Calculated properties

## RbIn2SnBr5 in Cmc21, Mössbauer hyperfine parameters of 119Sn
r²SCAN+rVV10 results
isomeric shift of Sn referred to CaSnO3 or SnO2: 4.20 mm/s
QS(Sn): -0.16 mm/s
Vzz at the Sn nucleus: 1.68 ×10²¹ V/m²
quadrupole asymmetry parameter for tin: 0.92

## Fe3Al13 in R3c
r²SCAN results
ε2 at 0.5 eV excluding the intraband (Drude) term: 53
ε2 at 0.75 eV excluding the intraband (Drude) term: 26
ε2 at 1 eV excluding the intraband (Drude) term: 31
ε2 at 1.25 eV excluding the intraband (Drude) term: 37
ε2 at 1.5 eV excluding the intraband (Drude) term: 31
ε2 at 2 eV excluding the intraband (Drude) term: 28